Computed values

At the HSE06 level, orthorhombic IrAsTe in Pca21 (under uniaxial strain of -0.75% in the [010] direction) shows a computed smallest direct gap of 1.915 eV, a median energy of the optical transitions of 4.628 eV, an energy relative to the unstrained cell of 1.107 meV/atom and a uniaxial stress, positive in tension of -2.378 GPa. At the MEAM (force field) level, monoclinic Pd7Al3 in C2/m (-1.6% equibiaxial strain in (010)) shows a volume of 14 Å³ per atom.